Crystal  System  Method  Remark  Electronic energy of the S = 1 state relative to the S = 2 state [eV]
gaseous MoO  name: molybdenum monoxide  ωB97M-V//ωB97X-D3(BJ)  the triplet is spin-contaminated, so the true gap may differ much  0.26
gaseous RuOF⁻  quintet, anion of: fluorooxoruthenium  B2GP-PLYP-D3(BJ)//ωB97X-D3(BJ)  a ground state's spin is unsure  0.12